First-principles data

With PBEsol on HSE06 geometries, we obtain for the Zn–Zn complex (Zn(Al)–Zn(Al)) in wurtzite aluminum nitride (P63mc) (charge 0, spin 1, about Cs symmetry, nucleus: Al with 4 N at 1.87 to 1.90 Å, 4.38 Å from the atom with the most spin, mean of 2 alike) (remark: not a gapped ground state in this method; sensitive to the k-mesh; the isotropic part lacks core polarization) a ²⁷Al Fermi contact coupling A_iso of -7.37 MHz and a b(²⁷Al) = (A_∥ − A_iso)/2 of 0.43 MHz.